{"formula": "MgVMo3N6", "sg": "P-6c2, #188", "case": "(0001) slab", "xc": "r²SCAN", "work function [eV]": 2.9}
{"formula": "Cr4Pd", "sg": "I4/mmm, #139", "case": "(105) slab", "xc": "r²SCAN+rVV10", "work function [eV]": 4.6}
{"formula": "Ca2Ni2O5", "sg": "Pbam, #55", "case": "(130) slab", "xc": "r²SCAN", "work function [eV]": 4.4}
{"formula": "V2Sn", "sg": "I4/mmm, #139", "case": "(110) slab", "xc": "r²SCAN", "work function [eV]": 4.3}
{"formula": "VMn2C", "sg": "Pnma", "case": "(110) surface", "xc": "r²SCAN", "work function [eV]": 4.2}
{"formula": "Pd13S2", "sg": "P-1, #2", "case": "(211) slab", "xc": "r²SCAN", "work function [eV]": 5.2}
{"formula": "paramontroseite VO2", "case": "(001) slab", "experimental value": "VO2 (P21/c): work function 4.81 eV", "xc": "r²SCAN", "work function [eV]": 5.7}
{"formula": "LaScCo2C2", "sg": "P-4m2, #115", "case": "(100) slab, nonmagnetic calculation", "xc": "PBEsol", "work function [eV]": 2.2}